{"formula": "regular Hf-O bond near the Hf₀.₅Zr₀.₅O₂(100) (orthorhombic)/SiO₂ (amorphous) interface", "case": "0.2 Å into the orthorhombic Hf0.5Zr0.5O2 from interface 1, total charge 0, reaction: among the atoms of Hf-O + HF, a step that breaks Zr-O, Hf-O, Hf-O, Hf-O, Si-O and F-H and forms Zr-O, Hf-O, Hf-O, Si-F and O-H", "xc": "r2SCAN", "remark": "one path at one site in one model; a more direct path may be much lower; an end point may not be fully relaxed; the path dips below its end; only H's modes are counted, with one too many at the saddle; not checked against measurements", "zero-point vibrational energy (ZPVE) correction to the forward barrier height, with H [eV]": -0.072, "ΔZPE of the forward barrier for D [eV]": -0.051, "ΔZPE of the reverse barrier with hydrogen [eV]": -0.083, "zero-point energy correction to the reverse barrier for deuterium [eV]": -0.058, "zero-point energy correction to the reaction energy, with hydrogen [eV]": 0.010, "ZPE(final state) − ZPE(initial state), D isotope [eV]": 0.007}